Within r2SCAN, interstitial Se in GaSi3C3N (space group Pm) (remark: with the framework broken) is found to have a binding energy of one added Se atom of -8.72 eV.
The selenium interstitial (Se_i) in wurtzite MgTe was studied in r2SCAN+rVV10, where its binding energy of one added Se atom equals -0.82 eV, its volume that one added Se atom takes up equals 20.3 Å³ and its change of the cell's net moment with one Se atom added equals 0.00 μB.